First-principles data

* gaseous SiCl3(NH3), name: amminetrichlorosilicon: ωB97X-D3(BJ) zero-point energy 1.170 eV, lowest harmonic wavenumber 97 cm-1, highest harmonic wavenumber 3643 cm-1
* vacuum-separated HfO₂ (100) slab containing 6 cation layers and constructed from the monoclinic structure (space group P21/c), HF coverage of 2 per 27 Å² on each side: HSE06 on r²SCAN+rVV10 geometries (remark: not checked against measurements; sensitive to the arrangement of H; the k-mesh can miss a band edge) electron affinity (from the bulk band edge, mean of both faces) 3.13 eV
* wurtzite AlN in P6₃mc, substitutional O impurity at the N site (O_N), charge state +1: DFT-r2SCAN on-site force constant of O (softest direction) 13.0 eV/Å², on-site force constant of O (intermediate direction) 13.2 eV/Å², on-site force constant of O (stiffest direction) 13.2 eV/Å²
* amorphous multicomponent oxide with In, Ga and Zn cations in a mole ratio of 4:2:3, O atom (neighbours Ga at 1.80 Å (which has 3 O), Zn at 1.97 Å (4 O), In at 2.05 Å (5 O); 2.92 Å from the defect) at an O vacancy (charge +1; the missing O was bonded to 1 In, 1 Ga and 2 Zn; nearest metals Ga at 1.7 Å, Zn at 2.1 Å, Zn at 2.2 Å, In at 2.4 Å and Zn at 3.5 Å): HSE06 on r²SCAN geometries (remark: a learned potential made the glass; this form is never the stable one in HSE06) net s spin on the atom (in its PAW sphere) 0.005 electrons, net p spin on the atom (in its PAW sphere) 0.045 electrons
* 4H-SiC, Si-site vacancy (V_Si), 4H polytype, charge -1, spin 3/2, on the hexagonal site of Si, about C3v symmetry, nucleus: Si with 4 C at 1.88 to 1.89 Å, 4.74 Å from the atom with the most spin, mean of 3 alike: DD-PBE0 on HSE06 geometries net spin on the atom (in its Voronoi cell) -0.001 electrons
* clean Si(001)-2×1, band of the bend of SiH bonded to Ge and two Si (2 modes per cell) at the reacting site after the step SiH2Cl2(g) → SiHCl2* + H* (at the two atoms of one dimer (bare Si and bare Ge)), 2.4 nm² cell: rev-vdW-DF2 (remark: not checked against measurements; the product may have lower forms) infrared intensity (per cell, field normal to the surface) 0.3 km/mol
* the gas-phase dissociative electron attachment e⁻ + GeH2(C2H4) → GeH(C2H4) + H⁻: B2GP-PLYP-D3(BJ)//ωB97X-D3(BJ) (remark: not checked against measurements) thermochemical threshold energy at 0 K 2.31 eV
* amorphous InGaZnO₄ with a low mass density of 5.24 g cm⁻³, O atom (neighbours Ga at 1.91 Å (which has 3 O), Zn at 1.93 Å (4 O), Zn at 2.02 Å (3 O), Zn at 2.09 Å (4 O); 2.68 Å from the defect) at an O vacancy holding one H (charge -1; as H on metal; the missing O was bonded to 1 In, 1 Ga and 1 Zn; nearest metals In at 1.5 Å, Ga at 1.7 Å, Zn at 1.9 Å, Zn at 3.4 Å and Zn at 3.4 Å): DFT-r2SCAN (remark: such values missed their lab check; a learned potential made the glass; metals trap two of the electrons, and in HSE06 such forms are almost never as stable as charge +1) quadrupole coupling C_Q of ¹⁷O -3.02 MHz, field-gradient asymmetry η 0.34
* rhombohedral Sb2Te3 in R-3m, Ge on Te's site, on the 6c site with 3 Sb neighbours at a mean 3.00 Å: DD-RSH-CAM + a hydrogenic model with r²SCAN's band mass (remark: an unsure finite-size correction; spin-orbit coupling matters here, and is left out; this method missed its lab check) transition level above valence band (0/-1) 0.00 eV, transition level below conduction band (0/-1) 0.28 eV, transition level above valence band (-1/-2) 0.00 eV, transition level below conduction band (-1/-2) 0.28 eV
* dissociation of gaseous NiCl(NH₂) into NiCl and NH₂: r²SCAN-D4//ωB97X-D3(BJ) (remark: not checked against measurements) bond dissociation energy at 0 K 3.44 eV
* CoCp2 adsorbed on bare Ge(100), with buckled dimers (p(2×2)), associative (non-dissociative) adsorption at 0.78 nm⁻²: r²SCAN+rVV10 (remark: this method missed its lab check; partly dissociated, with a bond stretched by over 18%; a dense layer's value rather than a lone molecule's) adsorption energy (negative if bound) -1.57 eV
* bixbyite In₂O₃ in Ia3̄, vacant In lattice site, In(S₆) site, q = -3, without phonon-carrier scattering, n_def = 1e20 cm⁻³: PBEsol (partly with r²SCAN force constants) + T-matrix and Boltzmann transport (remark: the same calculation in r2SCAN missed its lab check on dopants that give free carriers; the defect's scattering is probably a little low; a lower structure may have been missed; this charge state may not be the stable one) reduction of the lattice thermal conductivity at 300 K 32 %, added thermal resistivity at 300 K 36 m K/kW
* amorphous Si₃N₄ with 4.3 NH₂ and 4.3 NH per 100 Å² of surface, reaction Mo(cht)(CO)3 → Mo(cht)(CO)2* + CO (Mo(cht)(CO)3 = tricarbonyl(cycloheptatriene)molybdenum) at a full inhibitor layer of acetic acid (bound by AcOH + NH2* → C2H3O2* + NH3; 4.3 per nm²), less one molecule per cell,, 1.16 nm² of surface per supercell: optB88-vdW//r²SCAN+rVV10 (remark: not checked against measurements; its edge-sharing tetrahedra may be unusually reactive; one patch of a glass that a learned potential made; the slab has a lower form) transition-state energy (relative to the separated reactants) 0.64 eV, activation barrier (from the adsorbed state) 1.70 eV, shift of the transition-state energy by the inhibitor (inhibited less uninhibited surface, each at its best site) 0.17 eV, reaction energy (from the separated reactants to the adsorbed products) 0.51 eV, reaction energy (from the separated reactants to the separated products) 0.77 eV
* second transition state in the aqueous cleavage of the Si-C bond of Si(CH3)3-CH3 (a cluster model of a low-k organosilicate) by HF, 3 further explicit waters, etchant at 1 mol/L, direct path with no adduct; at this point: Si-F forms and Si-C breaks: B3LYP-D4/C-PCM Si-C distance (bond to the leaving group) 2.699 Å, magnitude of the imaginary frequency 100 cm-1, Si-F distance (forming bond) 2.795 Å, angle between the forming bond and the bond to the leaving group 68 degrees
* amorphous SiO₂ surface bearing 4.1 OH groups per nm², reaction O-H* + RuCp2 → O-Ru(C5H5)* + CpH (RuCp2 = bis(cyclopentadienyl)ruthenium) at a full inhibitor layer of (dimethylamino)trimethylsilane (bound by SiMe3(NMe2) + H* → SiC3H9* + C2H7N; 2.8 per nm²), less one molecule per cell,, A = 1.45 nm², P = 10 Pa: transition-state theory on r²SCAN+rVV10 (remark: not checked against measurements; one patch of a glass that a learned potential made; the slab has a lower form; with estimated vibrations) Arrhenius activation energy of the reaction from the adsorbed state (250 °C) 2.14 eV, log10 of the prefactor of the reaction from the adsorbed state in s⁻¹ (250 °C) 11.6, log10 of the rate constant of the reaction from the adsorbed state in s⁻¹ (250 °C) -9.1, log10 of the reverse rate constant in s⁻¹ (250 °C) 3.1, Arrhenius activation energy of desorption of the gaseous product (250 °C) 1.45 eV, log10 of the prefactor of desorption of the gaseous product in s⁻¹ (250 °C) 18.0
* monoclinic Hf₀.₅Zr₀.₅O₂ (P21/c), zero external stress, random alloy modelled by one Hf₁₆Zr₁₆O₆₄ SQS: DFT (LDA) (remark: not checked against measurements) mean optical permittivity 5.14